Computed values

Q: What does PET-OMat-S (machine-learned potential) give for tetragonal CaCoNiAs2 (space group I-4m2, tetragonal)?
A: The formation energy is -0.61 eV per atom.

Q: What does PBEsol give for TiNi2Al3 (space group P-3m1) (remark: doubtful: it includes the strain energy of another functional's geometry)?
A: The formation energy is -0.29 eV per atom.

Task: estimate the PBEsol result for Au2As3 (space group C2/m).
Answer: formation energy 0.04 eV per atom

Task: estimate the MACE-MPA-0 (machine-learned potential) result for tetragonal Sn2ZrTiO6 (space group I4mm, tetragonal) (remark: doubtful: it relaxed to a cell whose proportions differ from the given one's by over 8%).
Answer: formation energy -2.49 eV per atom

Q: What does PBE give for monoclinic Ni2PtFe3 (space group C2/m, monoclinic)?
A: The formation energy is -0.06 eV per atom.

Task: estimate the AM05 result for monoclinic tungsten diphosphide (WP2) (space group C2/m, monoclinic) (remark: doubtful: it includes the strain energy of another functional's geometry).
Answer: formation energy -0.48 eV per atom

Q: What does LDA give for FeB4 (space group Pnnm) (remark: doubtful: it includes the strain energy of another functional's geometry)?
A: The formation energy is -0.24 eV per atom.

Q: What does revTPSS give for rhombohedral Sc2In2AlGa3O12 (space group R3, rhombohedral) (remark: doubtful: it includes the strain energy of another functional's geometry)?
A: The formation energy is -2.35 eV per atom.

Task: estimate the SevenNet-0 (machine-learned potential) result for monoclinic ZrTiSe2Te2 (space group Pm, monoclinic) (remark: doubtful: it includes the strain energy of another functional's geometry).
Answer: formation energy -1.01 eV per atom

Q: What does PW91 give for SrCa3Zn2N4 (space group Amm2) (remark: doubtful: it includes the strain energy of another functional's geometry)?
A: The formation energy is -0.67 eV per atom.

Q: What does PET-OMat-S (machine-learned potential) give for 1T-titanium diselenide (remark: doubtful: it includes the strain energy of another functional's geometry)?
A: The formation energy is -1.08 eV per atom.

Q: What does RPBE give for orthorhombic CsYCdTe2Se (space group Cmcm, orthorhombic) (remark: doubtful: it includes the strain energy of another functional's geometry)?
A: The formation energy is -1.18 eV per atom.

Q: What does PET-MAD-S 1.6 (machine-learned potential) give for rhombohedral GaAl (space group R-3m, rhombohedral)?
A: The formation energy is 0.08 eV per atom.

Task: estimate the PBEsol result for C11b FeAl2.
Answer: formation energy -0.37 eV per atom
When FeAl2 (P-1) is measured, the formation enthalpy is -18.9 kcal/mol (298 K).

Task: estimate the vdW-DF-cx result for monoclinic NbVMoO8 (space group Cm, monoclinic).
Answer: formation energy -2.38 eV per atom

Q: What does PET-OMat-S (machine-learned potential) give for an atomically thin sheet of Zr2Ti2Te7Se?
A: The formation energy is -0.84 eV per atom.